When In$_{4}$NPAs$_{2}$ (space group Cm) is calculated with PET-OMat-S (machine-learned potential), the G$_{VRH}$ is 29.04 GPa, the Young's modulus (Voigt–Reuss–Hill average) is 75.02 GPa, the Hill-averaged Poisson ratio is 0.292, the theoretical Vickers hardness (H$_{v}$, empirical model) is 4.385 GPa, the speed of sound (longitudinal, polycrystalline) is 4.255 km s⁻¹ and the transverse acoustic velocity v$_{T}$ in polycrystalline form is 2.307 km s⁻¹. When La4Sn2Pb (space group I-42d) is calculated with MACE-MPA-0 (machine-learned potential), the G$_{VRH}$ is 23.22 GPa, the Young's modulus (Voigt–Reuss–Hill average) is 57.35 GPa, the maximum phonon frequency at Γ (simulation cell) is 109.1 1/cm, the ΔE$_{mix}$ vs. I-43d La$_{4}$Pb$_{3}$ and I-43d La$_{4}$Sn$_{3}$ is 0.134 meV/atom, the Hill-averaged Poisson ratio is 0.235 and the speed of sound (longitudinal, polycrystalline) is 3.094 km s⁻¹. We ran optB88-vdW on In4SbAs3 (space group P-43m) (remark: doubtful: the k-mesh, or the interpolation on it, may be too coarse) and found that its G$_{VRH}$ is 16.74 GPa, its Young's modulus (Voigt–Reuss–Hill average) is 44.78 GPa, its Hill-averaged Poisson ratio is 0.337, its theoretical Vickers hardness (H$_{v}$, empirical model) is 2.528 GPa, its speed of sound (longitudinal, polycrystalline) is 3.592 km s⁻¹ and its transverse acoustic velocity v$_{T}$ in polycrystalline form is 1.779 km s⁻¹. When ZnSiO3 (space group R3c) is calculated with SevenNet-l3i5 (machine-learned potential), the G$_{VRH}$ is 123.8 GPa, the Young's modulus (Voigt–Reuss–Hill average) is 314.7 GPa, the C$_{11}$ is 466.3 GPa, the C$_{12}$ is 194.4 GPa, the C$_{13}$ is 115.7 GPa and the C$_{33}$ is 333.4 GPa. When CuAu-ordered AgInSe$_{2}$ is calculated with MACE-MPA-0 (machine-learned potential), the G$_{VRH}$ is 11.19 GPa, the Young's modulus (Voigt–Reuss–Hill average) is 30.81 GPa, the C$_{11}$ is 60.16 GPa, the C$_{12}$ is 25.50 GPa, the C$_{13}$ is 37.10 GPa and the C$_{33}$ is 54.08 GPa. We ran MACE-MPA-0 (machine-learned potential) on MgCdZnO$_{3}$ (space group Imm2) and found that its G$_{VRH}$ is 31.25 GPa, its Young's modulus (Voigt–Reuss–Hill average) is 85.28 GPa, its Hill-averaged Poisson ratio is 0.364, its speed of sound (longitudinal, polycrystalline) is 5.388 km s⁻¹, its transverse acoustic velocity v$_{T}$ in polycrystalline form is 2.488 km s⁻¹ and its Debye temperature from elastic constants is 348.6 K. When CoNiO$_{3}$ (space group R3c) is calculated with SevenNet-l3i5 (machine-learned potential), the G$_{VRH}$ is 38.02 GPa, the Young's modulus (Voigt–Reuss–Hill average) is 106.3 GPa, the maximum phonon frequency at Γ (simulation cell) is 388.7 1/cm, the ΔE$_{mix}$ vs. R-3c Ni$_{2}$O$_{3}$ and R-3c Co$_{2}$O$_{3}$ is -23.91 meV/atom, the Hill-averaged Poisson ratio is 0.398 and the speed of sound (longitudinal, polycrystalline) is 6.135 km s⁻¹. When ZrSnS$_{4}$ (space group P2/m) is calculated with MACE-MPA-0+D3(BJ) (machine-learned potential), the G$_{VRH}$ is 24.42 GPa, the Young's modulus (Voigt–Reuss–Hill average) is 62.47 GPa and the Hill-averaged Poisson ratio is 0.279. When CuNi$_{3}$ (space group Pm-3m) is calculated with EAM (force field), the G$_{VRH}$ is 74.68 GPa, the Young's modulus (Voigt–Reuss–Hill average) is 196.8 GPa, the mixing enthalpy (reference states: Cu and Ni, both in space group Fm-3m) is 21.25 meV/atom, the Hill-averaged Poisson ratio is 0.317, the speed of sound (longitudinal, polycrystalline) is 5.633 km s⁻¹ and the transverse acoustic velocity v$_{T}$ in polycrystalline form is 2.914 km s⁻¹. When ordered Sn$_{0.5}$Ge$_{0.5}$SSe (space group Pm) is calculated with PBE+D3(BJ), the G$_{VRH}$ is 22.11 GPa, the Young's modulus (Voigt–Reuss–Hill average) is 55.54 GPa and the Hill-averaged Poisson ratio is 0.256. When In$_{2}$AlN$_{3}$ (space group Cm) is calculated with PET-OMat-S (machine-learned potential), the G$_{VRH}$ is 70.17 GPa, the Young's modulus (Voigt–Reuss–Hill average) is 180.2 GPa, the Hill-averaged Poisson ratio is 0.284, the theoretical Vickers hardness (H$_{v}$, empirical model) is 10.60 GPa, the speed of sound (longitudinal, polycrystalline) is 6.285 km s⁻¹ and the transverse acoustic velocity v$_{T}$ in polycrystalline form is 3.454 km s⁻¹. We ran GGA-PBEsol on AlGa$_{2}$BP$_{4}$ (space group P-42m) and found that its G$_{VRH}$ is 62.06 GPa, its Young's modulus (Voigt–Reuss–Hill average) is 154.1 GPa and its ΔE$_{mix}$ vs. P-43m AlGa$_{3}$P$_{4}$ and P-43m AlB$_{3}$P$_{4}$ is 53.26 meV/atom. We ran PET-OMat-S+D3(BJ) (machine-learned potential) on ordered HgTe$_{0.25}$Se$_{0.75}$ (space group P-43m) and found that its G$_{VRH}$ is 13.59 GPa, its Young's modulus (Voigt–Reuss–Hill average) is 36.90 GPa, its maximum phonon frequency at Γ (simulation cell) is 159.5 1/cm, its ΔE$_{mix}$ vs. F-43m HgSe and F-43m HgTe is 5.071 meV/atom, its Hill-averaged Poisson ratio is 0.358 and its speed of sound (longitudinal, polycrystalline) is 2.799 km s⁻¹. We ran PET-OMat-S (machine-learned potential) on Ru2Fe4Co5Ni (space group I4/mmm) and found that its G$_{VRH}$ is 65.10 GPa, its Young's modulus (Voigt–Reuss–Hill average) is 173.1 GPa, its maximum phonon frequency at Γ (simulation cell) is 286.6 1/cm, its Hill-averaged Poisson ratio is 0.329, its speed of sound (longitudinal, polycrystalline) is 5.251 km s⁻¹ and its transverse acoustic velocity v$_{T}$ in polycrystalline form is 2.650 km s⁻¹. When ordered Mg$_{3}$Sb$_{0.5}$PAs$_{0.5}$ (space group C2/m) is calculated with PET-OMat-S (machine-learned potential), the G$_{VRH}$ is 30.24 GPa, the Young's modulus (Voigt–Reuss–Hill average) is 75.58 GPa and the maximum phonon frequency at Γ (simulation cell) is 344.7 1/cm. When ordered Sb$_{2}$Se$_{1.5}$Te$_{1.5}$ (space group Pm) is calculated with MACE-MPA-0+D3(BJ) (machine-learned potential), the G$_{VRH}$ is 17.14 GPa, the Young's modulus (Voigt–Reuss–Hill average) is 44.50 GPa and the Hill-averaged Poisson ratio is 0.298. When ilmenite NiTiO$_{3}$ is calculated with r²SCAN, the G$_{VRH}$ is 91.41 GPa, the Young's modulus (Voigt–Reuss–Hill average) is 238.5 GPa, the C$_{11}$ is 353.2 GPa, the C$_{12}$ is 177.2 GPa, the C$_{13}$ is 126.1 GPa and the C$_{33}$ is 287.3 GPa. We ran SevenNet-l3i5 (machine-learned potential) on ordered ZnHf$_{0.75}$Zr$_{0.25}$O$_{3}$ (space group R3) and found that its G$_{VRH}$ is 68.57 GPa, its Young's modulus (Voigt–Reuss–Hill average) is 177.6 GPa, its maximum phonon frequency at Γ (simulation cell) is 722.2 1/cm, its ΔE$_{mix}$ vs. R3c ZnZrO$_{3}$ and R3c ZnHfO$_{3}$ is 0.397 meV/atom, its Hill-averaged Poisson ratio is 0.295 and its speed of sound (longitudinal, polycrystalline) is 5.611 km s⁻¹. We ran EAM (force field) on L12 AlCu$_{3}$ and found that its G$_{VRH}$ is 56.21 GPa, its Young's modulus (Voigt–Reuss–Hill average) is 150.4 GPa, its mixing enthalpy (reference states: Al and Cu, both in space group Fm-3m) is -236.5 meV/atom, its Hill-averaged Poisson ratio is 0.338, its speed of sound (longitudinal, polycrystalline) is 5.524 km s⁻¹ and its transverse acoustic velocity v$_{T}$ in polycrystalline form is 2.730 km s⁻¹. In the lab, AlCu3 (bcc, Im-3m) shows a Young's modulus of 81.4 GPa (polycrystal, 873 K). We ran PET-OMat-S (machine-learned potential) on MgCd$_{2}$Zn$_{2}$CoO$_{6}$ (space group Cm) and found that its G$_{VRH}$ is 30.50 GPa, its Young's modulus (Voigt–Reuss–Hill average) is 83.78 GPa, its maximum phonon frequency at Γ (simulation cell) is 542.5 1/cm and its ΔE$_{mix}$ vs. Cm MgCd$_{2}$Zn$_{3}$O$_{6}$ and Cm MgCd$_{2}$Co$_{3}$O$_{6}$ is -0.448 meV/atom. When ordered Sc$_{0.5}$Al$_{0.25}$Ga$_{0.25}$N (space group Cm) is calculated with PET-MAD-S 1.6 (machine-learned potential), the G$_{VRH}$ is 143.9 GPa, the Young's modulus (Voigt–Reuss–Hill average) is 350.9 GPa, the maximum phonon frequency at Γ (simulation cell) is 706.1 1/cm, the ΔE$_{mix}$ vs. C2/m ScAlN$_{2}$ and C2/m ScGaN$_{2}$ is 3.011 meV/atom, the Hill-averaged Poisson ratio is 0.220 and the speed of sound (longitudinal, polycrystalline) is 8.977 km s⁻¹. We ran MACE-MPA-0 (machine-learned potential) on Zn$_{2}$CdSSe$_{2}$ (space group P1) and found that its G$_{VRH}$ is 21.63 GPa, its Young's modulus (Voigt–Reuss–Hill average) is 57.10 GPa, its maximum phonon frequency at Γ (simulation cell) is 270.6 1/cm, its ΔE$_{mix}$ vs. R3 Cd$_{3}$SSe$_{2}$ and R3 Zn$_{3}$SSe$_{2}$ is 10.06 meV/atom, its Hill-averaged Poisson ratio is 0.320 and its speed of sound (longitudinal, polycrystalline) is 4.085 km s⁻¹. We ran MACE-MPA-0 (machine-learned potential) on Ti$_{3}$CN$_{2}$ (space group Immm) and found that its G$_{VRH}$ is 206.1 GPa and its Young's modulus (Voigt–Reuss–Hill average) is 498.1 GPa. We ran rigid-ion Morse (force field) on ordered TiSi$_{0.5}$Ge$_{0.5}$O$_{4}$ (space group Immm) and found that its G$_{VRH}$ is 139.8 GPa, its Young's modulus (Voigt–Reuss–Hill average) is 355.2 GPa, its maximum phonon frequency at Γ (simulation cell) is 950.6 1/cm, its ΔE$_{mix}$ vs. Cmmm TiGeO$_{4}$ and Cmmm TiSiO$_{4}$ is 5.307 meV/atom, its Hill-averaged Poisson ratio is 0.271 and its speed of sound (longitudinal, polycrystalline) is 9.778 km s⁻¹. We ran PET-OMAD-S+D3(BJ) (machine-learned potential) on ordered Cd$_{0.5}$Mg$_{0.375}$Zn$_{0.125}$Te (space group I-4m2) and found that its G$_{VRH}$ is 12.31 GPa, its Young's modulus (Voigt–Reuss–Hill average) is 33.71 GPa, its maximum phonon frequency at Γ (simulation cell) is 276.0 1/cm, its ΔE$_{mix}$ vs. P-4m2 CdZnTe$_{2}$ and P-4m2 CdMgTe$_{2}$ is 3.407 meV/atom, its Hill-averaged Poisson ratio is 0.369 and its speed of sound (longitudinal, polycrystalline) is 3.358 km s⁻¹. When SnPbSi4C5Ge (space group Pm) is calculated with PET-MAD-S 1.6 (machine-learned potential), the G$_{VRH}$ is 94.14 GPa, the Young's modulus (Voigt–Reuss–Hill average) is 231.9 GPa, the maximum phonon frequency at Γ (simulation cell) is 819.2 1/cm, the ΔE$_{mix}$ vs. Pm Sn$_{2}$Si$_{4}$C$_{5}$Ge and Pm Pb$_{2}$Si$_{4}$C$_{5}$Ge is -12.33 meV/atom, the Hill-averaged Poisson ratio is 0.232 and the speed of sound (longitudinal, polycrystalline) is 6.906 km s⁻¹. When CaZrO$_{3}$ (space group P3m1) is calculated with GGA-PBE, the G$_{VRH}$ is 35.36 GPa, the Young's modulus (Voigt–Reuss–Hill average) is 97.81 GPa, the C$_{11}$ is 226.9 GPa, the C$_{12}$ is 163.3 GPa and the C$_{13}$ is 87.22 GPa. Experiment gives CaZrO3 (Pnma) a Young's modulus of 180 GPa (ceramic). When chalcopyrite CdGeAs2 (space group I-42d) is calculated with GGA-PBEsol, the G$_{VRH}$ is 28.99 GPa, the Young's modulus (Voigt–Reuss–Hill average) is 75.23 GPa, the C$_{11}$ is 90.23 GPa, the C$_{12}$ is 48.64 GPa, the C$_{13}$ is 49.47 GPa and the C$_{33}$ is 81.86 GPa. In experiments on CdGeAs2 (I-42d), the shear modulus is 28 GPa, the Young's modulus is 76.2 GPa, the C11 is 98 GPa (single crystal), the C12 is 59.6 GPa (tetragonal, single crystal, 298 K), the C13 is 59.7 GPa (chalcopyrite, single crystal, 290 K, ultrasonic wave velocity) and the C33 is 86.6 GPa (single crystal). We ran SevenNet-l3i5 (machine-learned potential) on RuNiAl2 (space group P4/mmm) and found that its G$_{VRH}$ is 41.30 GPa, its Young's modulus (Voigt–Reuss–Hill average) is 114.8 GPa, its C$_{11}$ is 256.5 GPa, its C$_{12}$ is 140.6 GPa, its C$_{13}$ is 140.0 GPa and its C$_{33}$ is 210.9 GPa. We ran PET-OMat-S (machine-learned potential) on Hf$_{3}$Zn$_{2}$CoGa$_{3}$ (space group P-6) and found that its G$_{VRH}$ is 34.31 GPa, its Young's modulus (Voigt–Reuss–Hill average) is 93.55 GPa, its maximum phonon frequency at Γ (simulation cell) is 230.3 1/cm, its Hill-averaged Poisson ratio is 0.364, its speed of sound (longitudinal, polycrystalline) is 3.929 km s⁻¹ and its transverse acoustic velocity v$_{T}$ in polycrystalline form is 1.819 km s⁻¹. We ran PET-MAD-S 1.6 (machine-learned potential) on Ga4As3N (space group P-43m) and found that its G$_{VRH}$ is 45.32 GPa, its Young's modulus (Voigt–Reuss–Hill average) is 114.8 GPa, its ΔE$_{mix}$ vs. F-43m GaAs and F-43m GaN is 220.3 meV/atom, its Hill-averaged Poisson ratio is 0.266, its theoretical Vickers hardness (H$_{v}$, empirical model) is 6.843 GPa and its speed of sound (longitudinal, polycrystalline) is 5.074 km s⁻¹. When Mg$_{3}$SnSi$_{2}$N$_{6}$ (space group P31m) is calculated with PET-OMat-S+D3(BJ) (machine-learned potential), the G$_{VRH}$ is 74.48 GPa, the Young's modulus (Voigt–Reuss–Hill average) is 191.0 GPa, the maximum phonon frequency at Γ (simulation cell) is 1000 1/cm, the ΔE$_{mix}$ vs. P3m1 MgSnN$_{2}$ and P3m1 MgSiN$_{2}$ is -42.02 meV/atom, the Hill-averaged Poisson ratio is 0.282 and the speed of sound (longitudinal, polycrystalline) is 7.905 km s⁻¹.